DFT results

Within r2SCAN, a nearest-neighbor Cu_i–Lu_Hf pair in m-HfO2 (defect charge of +2) (remark: such values missed their lab check) is found to have an initial-state O 1s core-level binding-energy shift relative to the perfect crystal (single atom 1.4 Å from the defect center, lower value of the 2 inequivalent sites at that distance) of 1.55 eV, an initial-state chemical shift of the oxygen 1s binding energy, referenced to the perfect lattice, for the atom with the higher value of 2 distinct kinds lying 1.4 Å from the centre of the defect of 1.65 eV, an initial-state chemical shift of the oxygen 1s binding energy for one atom 2.3 Å from the centre of the defect, referenced to the perfect lattice of 0.25 eV, an initial-state chemical shift of the oxygen 1s binding energy for one atom 2.6 Å from the centre of the defect, referenced to the perfect lattice of 0.09 eV, an initial-state chemical shift of the oxygen 1s binding energy for one atom 2.8 Å from the centre of the defect, referenced to the perfect lattice of 0.25 eV and an initial-state chemical shift of the oxygen 1s binding energy for one atom 3.0 Å from the centre of the defect, referenced to the perfect lattice of 0.50 eV.